Calculated properties

Within r2SCAN, In2AsP [P-4m2] (-2.4% biaxial strain in the (001) plane) is found to have a cell volume per atom of 26.5 Å³/atom.
tetragonal Zr3HfS8 [P-4m2] was studied in PBE, where its crystal density equals 4.716 g/cm³, its average nearest-neighbor distance equals 2.551 Å, its length of lattice vector a equals 4.411 Å, its c equals 12.83 Å and its average distance from the S site to its 2 nearest neighbors equals 2.551 Å.
Within MACE-MPA-0 (machine-learned potential), monoclinic PdPtSi2 [P21/m] (-1% (001) biaxial strain) is found to have an energy relative to the unstrained structure of 2.172 meV per atom and an average in-plane normal stress (+ tensile, − compressive) of -2.357 GPa.
KLiTaNbO6 [R3] was studied in PBEsol (remark: doubtful), where its hole effective mass (harmonic mean over directions) equals 4.553 m_e.